First-principles data

formula, space group, system, theory, remark, result
TiTaGeSi3(13-1) surface, C2, -, r2SCAN, "on the TaGeSi side of (13−1), next to Si and Ta", r2SCAN activation energy for N2 dissociation from the gas phase 0.60 eV; r2SCAN energy of N2 fragments coadsorbed on neighboring sites -1.52 eV
ThMnNi4 intermetallic, Cmmm, (110) slab, r2SCAN, "on the Ni side of (110), next to Mn, Ni and Th", r2SCAN activation energy for N2 dissociation from the gas phase 0.81 eV; transition-state (TS) energy for N2 splitting at the r2SCAN level 0.81 eV
tantalum molybdenum boride (TaMoB2), P21/m, (210) slab, r2SCAN, "on (210), next to Ta", r2SCAN activation energy for N2 dissociation from the gas phase 0.43 eV
NdCuZn, Pnma, (101) surface, r2SCAN, "on (101), next to Cu, Nd and Zn", r2SCAN activation energy for N2 dissociation from the gas phase 0.10 eV; DFT-r2SCAN reaction barrier for N2 dissociation from the adsorbed molecular precursor 0.88 eV; transition-state (TS) energy for N2 splitting at the r2SCAN level 0.10 eV; r2SCAN energy of N2 fragments coadsorbed on neighboring sites -1.90 eV
protactinium zirconium nitride (Pa2ZrN3), P63/mmc, (10-10) slab, r2SCAN, "on (10−10), with the saddle 3.22 eV below the gas", r2SCAN activation energy for N2 dissociation from the gas phase 0.00 eV
Lu2Ru2Sn intermetallic, C2/c, (11-1) slab, r2SCAN, "on (11−1), with the saddle 0.66 eV below the gas", r2SCAN activation energy for N2 dissociation from the gas phase 0.00 eV
Ca2Y6Th2Sc2C15(001) surface, P2/m, -, r2SCAN, "on (001), with the saddle 0.74 eV below the gas", r2SCAN activation energy for N2 dissociation from the gas phase 0.00 eV
Y12RuGe8Si3(001) surface, Amm2, -, r2SCAN, "on the second side of (001), with the saddle 1.00 eV below the gas", r2SCAN activation energy for N2 dissociation from the gas phase 0.00 eV
Ba7Al2Bi intermetallic, Cmc21, (010) slab, r2SCAN, "on (010), with the saddle 1.53 eV below the gas", r2SCAN activation energy for N2 dissociation from the gas phase 0.00 eV
YScGa4 intermetallic, Imm2, (103) slab, r2SCAN, "on the Y side of (103), next to Ga, Sc and Y", r2SCAN activation energy for N2 dissociation from the gas phase 0.47 eV; DFT-r2SCAN reaction barrier for N2 dissociation from the adsorbed molecular precursor 1.08 eV; transition-state (TS) energy for N2 splitting at the r2SCAN level 0.47 eV; r2SCAN energy of N2 fragments coadsorbed on neighboring sites -1.09 eV
Hf2Ru5Ga2 intermetallic, Cmcm, (191) slab, r2SCAN, "on (191), next to Hf and Ru", r2SCAN activation energy for N2 dissociation from the gas phase 0.17 eV; DFT-r2SCAN reaction barrier for N2 dissociation from the adsorbed molecular precursor 1.70 eV; transition-state (TS) energy for N2 splitting at the r2SCAN level 0.17 eV; r2SCAN energy of N2 fragments coadsorbed on neighboring sites -1.32 eV
thorium monosilicide (ThSi), Cmcm, (010) slab, r2SCAN, on (010), r2SCAN activation energy for N2 dissociation from the gas phase 0.00 eV
Dy2Ni2Sn intermetallic, Immm, (112) slab, r2SCAN, "on (112), with the saddle 0.38 eV below the gas", r2SCAN activation energy for N2 dissociation from the gas phase 0.00 eV
protactinium zirconium nitride (Pa3Zr2N5), R-3m, (10-110) slab, r2SCAN, "on (1 0 −1 10), with the saddle 0.29 eV below the gas", r2SCAN activation energy for N2 dissociation from the gas phase 0.00 eV
Ti5AlGeSi8(001) surface, I41/a, -, r2SCAN, "on (001), next to Si and Ti", r2SCAN activation energy for N2 dissociation from the gas phase 1.21 eV; r2SCAN energy of N2 fragments coadsorbed on neighboring sites -1.36 eV
lutetium cobalt silicide (LuCoSi), P4/nmm, (001) slab, r2SCAN, on (001), r2SCAN activation energy for N2 dissociation from the gas phase 0.00 eV